Calculated properties

CrSi2 in P6422, -2.25% biaxial strain in the (0001) plane
functional: GGA-PBEsol
calculated smallest direct gap: 0.655 eV
expt.: unstrained CrSi2 (P6222): smallest direct gap 0.67 eV (optical absorption)